Simulation summary

Calculations on the V_Zr–O complex in zirconium boride (ZrB2) [P6/mmm, no. 191] with RPBE on rescaled r²SCAN geometries (remark: not checked against measurements) yield a log₁₀(N_vac/N_host) for a trapped O fraction of 0.5 at T = 100 °C of -25.5, a log₁₀(N_vac/N_host) for a trapped O fraction of 0.5 at T = 400 °C of -14.6 and a log₁₀(N_vac/N_host) for a trapped O fraction of 0.5 at T = 800 °C of -9.5.